We ran PBEsol ΔSCF on r²SCAN+rVV10 geometries on a Ta atom (bonded to 5 Br) of gaseous tantalum pentabromide (TaBr5) (isolated-molecule calculation) (remark: its lab check passed, but lacked some of these elements; its calibration, in a metal, may not carry over; less sure for a transition metal in a compound) and found that its core-level Ta 4f7/2 binding energy (from the vacuum level, calibrated to one measured line) is 32.60 eV.

When vtms adsorbed on Al-terminated θ-CuAl2(001) (vtms: vinyltrimethylsilane, SiC5H12) is calculated with detailed balance with unit sticking on optB88-vdW//rev-vdW-DF2 (remark: the same calculation in rev-vdW-DF2 missed its lab check on binding energies), the log10 of the desorption rate constant in s⁻¹ (200 °C) is 1.7, the log10 of the desorption rate constant in s⁻¹ (300 °C) is 4.6 and the log10 of the desorption rate constant in s⁻¹ (400 °C) is 6.5.

When an intermediate of the gas-phase reaction Si(OCH3)3(CH2CH2CH3) + Si(NH2)4 → Si(NH2)(OCH3)2(CH2CH2CH3) + Si(NH2)3(OCH3) (singlet, with both the old and the new bonds; second reactant: a molecular model of an amino group; surface modeled: silicon nitride) is calculated with ωB97X-D3(BJ), the Si-O distance (bond that the reaction breaks) is 1.88 Å, the Si-O Mayer bond order (bond that the reaction breaks) is 0.65, the Si-N distance (bond that the reaction breaks) is 1.87 Å, the Si-N Mayer bond order (bond that the reaction breaks) is 0.76, the Si-N distance (bond that the reaction forms) is 1.87 Å and the Si-N Mayer bond order (bond that the reaction forms) is 0.83.

When the antipolar Pbca polymorph of HfO2 co-substituted with gadolinium (6.25% of metal sites) and silicon (3.12% of metal sites) and compensated by oxygen vacancies (1.56% of oxygen sites) (fully relaxed, single Hf29Gd2SiO63 SQS) is calculated with LDA (remark: not checked against measurements), the shortest edge of the pseudocubic cell is 4.971 Å, the middle edge of the pseudocubic cell is 5.023 Å and the longest edge of the pseudocubic cell is 5.176 Å.

We ran HSE06 on Li on Ga's site in beta-Ga2O3 (space group C2/m) (in its lowest form at each charge) (remark: the supercell may bias an open shell's anisotropy; not checked against measurements) and found that its lowest principal value of the elastic dipole (positive if it expands the crystal) (charge -1, Fermi level at the valence band top) is 1.1 eV, its middle principal value of the elastic dipole (positive if it expands the crystal) (charge -1, Fermi level at the valence band top) is 1.2 eV and its highest principal value of the elastic dipole (positive if it expands the crystal) (charge -1, Fermi level at the valence band top) is 3.2 eV.

We ran transition-state theory on r²SCAN+rVV10 on the reaction AlMe2(OiPr) → AlC4H10O* + CH3* (AlMe2(OiPr) = isopropoxodimethylaluminium) at a full inhibitor layer of aniline (bound by aniline → C6H6N* + ½ H2; 2.0 per nm²), less one molecule per cell, on bare W(110) slab (10 Pa gas pressure, 1.48 nm² cell) (remark: not checked against measurements; from a constrained structure, not a true saddle; the product can fall back, so it assumes a further step that takes 1 s; with estimated vibrations) and found that its log10 of the net rate per site in s⁻¹, ignoring competing reactions (150 °C) is 4.3, its log10 of the net rate per site in s⁻¹, ignoring competing reactions (250 °C) is 4.1 and its log10 of the net rate per site in s⁻¹, ignoring competing reactions (350 °C) is 3.6.

When the reaction O-H* + SiH2I2 → O-SiH2I* + HI (first ligand exchange) on α-phase Al2O3(0001) surface after hydroxylation, with an areal density of bridging OH of 15.3 nm⁻² (1.37 nm² simulation cell) is calculated with rev-vdW-DF2//r²SCAN+rVV10 (remark: r2SCAN+rVV10 missed its lab check on barriers; the saddle covers only part of the step), the activation barrier (from an intermediate) is 0.19 eV, the transition-state energy (relative to the separated reactants) is -0.32 eV and the overall barrier (largest rise from any state to a later one, desorption included) is 0.66 eV.

We ran LAK on r²SCAN geometries on an In atom (neighbours O at 2.06, 2.09, 2.09, 2.15 and 2.20 Å; nearest metal Zn at 3.01 Å; 4.21 Å from the defect) at interstitial H (charge 0; as H on metal; nearest metals Zn at 1.7 Å, In at 2.2 Å, Zn at 2.3 Å, In at 2.6 Å and Zn at 2.9 Å) in amorphous indium-zinc oxide (1:1 In:Zn) (remark: a learned potential made the glass; the structure isn't a minimum in HSE06; this form is never the stable one in HSE06) and found that its net s spin on the atom (in its PAW sphere) is -0.002 electrons, its net p spin on the atom (in its PAW sphere) is 0.000 electrons and its net d spin on the atom (in its PAW sphere) is 0.002 electrons.

When the reaction RhO(MeCp)* → RhO* + (MeCp)* on Rh(111) is calculated with optB88-vdW//rev-vdW-DF2 (remark: the same calculation in rev-vdW-DF2 missed its lab check; close to its periodic image, so may depend on the cell's size; DFT didn't follow the whole path), the activation barrier from the adsorbed reactant is 0.76 eV.

We ran RPBE//r²SCAN+rVV10 on the etch step *NbF3 + *F → NbF4(g) (the Nb is an adatom, and takes F from the terrace) on Nb(110) with its terrace covered by 3.3 F per nm² (in-plane supercell area: 1.23 nm2) (remark: not checked against measurements; a higher saddle may lie on the way; the initial surface has a lower form; the open-shell product is less sure) and found that its overall barrier (largest rise from any state to a later one, desorption included) is 1.75 eV.

We ran HSE06 on r²SCAN+rVV10 geometries on antipolar orthorhombic (Pbca) ZrO2 with Si on 12.5% of the cation sites, with the dopants filling adjacent cation planes in turn, normal to the polar phase's c axis (relaxed lattice, Zr28Si4O64 simulation cell) (remark: not checked against measurements) and found that its calculated band gap (counting any defect levels) is 5.1 eV.

We ran RPBE//rev-vdW-DF2 on the reaction of adsorbed acac with adsorbed O to give adsorbed CH3C(O)CC(CH3)O and OH on Ir(111) (acac: acetylacetonate) and found that its activation barrier from the separately adsorbed reactants is 0.64 eV.

We ran CCSD(T)//ωB97X-D3(BJ) on the reaction InF(NH2)2(g) → In(NH2)2(g) + F(g) (remark: not checked against measurements) and found that its bond dissociation energy at 0 K is 4.95 eV.

When the reaction HCl(g) → HCl(surface, split or whole) on pristine MgO(100) after adsorption of 5.7 HCl/nm² (in-plane supercell area: 1.41 nm2) is calculated with r²SCAN+rVV10 (remark: not checked against measurements; a rebuilt layer, which a real surface needn't reach), the mean reaction energy (from zero up to this coverage) is -1.39 eV and the mean reaction energy (from 2.8 per nm² up to this coverage) is -1.34 eV.

We ran HSE06-D3(BJ)//r²SCAN+rVV10 on the etch step (*O)3SiF + H(g) → (*O)2SiF• + *OH (H• breaking the Si-O back bond, from the O side) on amorphous SiO2 slab with an areal density of 4.1 OH per nm² (1.45 nm² cell, Si site starting with one 1.58 Å bond to F and 1.60, 1.61 and 1.63 Å bonds to O) (remark: not checked against measurements; one patch of a glass that a learned potential made; one site of one small amorphous model; the reference surface relaxed to a lower form; the surface is metastable, as it has a lower form) and found that its adsorption energy before reaction (negative if bound) is -0.04 eV and its reaction energy (from the separated reactants to the product) is -0.27 eV.

We ran optB88-vdW//rev-vdW-DF2 on the reaction IrH(PF3)4(g) + 5 Al(CH3)3(g) + 13 H2(g) → IrAl(s) + 4 AlF3(g) + 15 CH4(g) + 4 PH3(g) (remark: this method missed its lab check, putting depositions too far uphill) and found that its electronic reaction energy is -19.13 eV, its reaction free energy with each gas at 1 bar (200 °C) is -20.07 eV, its reaction free energy with each gas at 1 bar (300 °C) is -20.52 eV and its reaction free energy with each gas at 1 bar (400 °C) is -20.89 eV.

We ran r²SCAN+rVV10 on the reaction NMe2* → NMe* + CH3* (ligand's decomposition on a metal; following HNMe2 → NMe2* + H) on bare Ru(0001) (1.01 nm² cell) and found that its zero-point correction to the activation barrier is -0.08 eV and its zero-point correction to the reaction energy is -0.10 eV.

When a Se atom (bonded to 3 W at 2.49 to 2.54 Å; 3.1 Å from the defect's centre; 1.7 Å into the monolayer WSe2 from the interface) at a Se vacancy (charge 0; 1.6 Å into the monolayer WSe2 from the interface) in a stack of amorphous HfO2 on monolayer WSe2 is calculated with PBEsol ΔSCF on HSE06+D3(BJ) geometries (remark: atoms' shifts narrowly missed their lab check; one small model of the interface), the core-level Se 3d binding-energy shift (relative to the mean line inside the monolayer WSe2 without the defect) is -0.04 eV, the initial-state part of the Se 3d shift (relative to the mean line inside the monolayer WSe2 without the defect) is 0.00 eV and the final-state (screening) part of the Se 3d shift (relative to the mean line inside the monolayer WSe2 without the defect) is -0.04 eV.

When the reaction [C4H9S]* + Mo(NtBu)2(NMe2)2 → NMe2* + [C4H9S]Mo(NtBu)2(NMe2) (Mo(NtBu)2(NMe2)2 = bis(tert-butylimido)bis(dimethylamido)molybdenum) at a full inhibitor layer of butanethiol (bound by BuSH → C4H9S* + ½ H2; 5.9 per nm²) on bare Mo(110) slab (1.54 nm² periodic slab model) is calculated with rev-vdW-DF2//r²SCAN+rVV10 (remark: not checked against measurements; a surface atom is drawn up, over an unknown barrier; an inhibitor lifts off the surface, over an unknown barrier; from a constrained structure, not a true saddle), the transition-state energy (relative to the separated reactants) is 8.00 eV and the activation barrier (from the adsorbed state) is 8.57 eV.

We ran rev-vdW-DF2 on the (CH3)3CN adlayer on the Si-terminated Mo3Si(110) surface (periodic surface cell of 1.35 square nanometres) (remark: the surface itself rearranges; a forced packing, past saturation) and found that its work function (4.4 per nm²) is 3.26 eV, its mean Bader charge per adsorbate (4.4 per nm²) is -1.12 e, its work function (5.2 per nm²) is 3.25 eV and its mean Bader charge per adsorbate (5.2 per nm²) is -1.06 e.

When cleavage on the (0001) plane of BN (space group P6_3/mmc) (hexagonal layered crystal, split across a 3.26 Å gap between atomic planes, exposing boron and nitrogen on each side) is calculated with r²SCAN+rVV10, the rigid separation energy (at a rigid opening of 0.15 Å) is 0.011 J/m², the rigid separation energy (at a rigid opening of 0.3 Å) is 0.037 J/m², the rigid separation energy (at a rigid opening of 0.45 Å) is 0.069 J/m², the rigid separation energy (at a rigid opening of 0.55 Å) is 0.092 J/m², the rigid separation energy (at a rigid opening of 0.6 Å) is 0.104 J/m² and the rigid separation energy (at a rigid opening of 0.8 Å) is 0.148 J/m².

We ran r²SCAN+rVV10 on La-substituted polar orthorhombic Hf0.5Zr0.5O2 with La on 12.5% of cation sites and 3.12% of the O sites vacant to compensate it (fully relaxed (zero stress), one Hf14Zr14La4O62 SQS realization, single ferroelectric domain, Voigt axes 1 ∥ long lattice vector and 3 ∥ P counted from fluorite) (remark: not checked against measurements; functionals disagree widely) and found that its piezoelectric constant d33 is 4.5 pm/V and its piezoelectric constant d33,f of a clamped film (along c) is 0.37 pm/V.

We ran ωB97X-D3(BJ) on gaseous BMe(NMe3)⁺ (doublet, cation of: methyl(trimethylamine)boron) and found that its zero-point energy is 4.449 eV.

We ran ωB97M-V//r²SCAN+rVV10 on HfCl4 on Si(111) terminated by one F atom per surface Si atom (intact molecule, surface coverage 0.87 nm^-2) (remark: not checked against measurements; an idealized termination; at best metastable, as a reacted form is lower in r2SCAN+rVV10) and found that its adsorption energy (negative if bound) is -0.38 eV.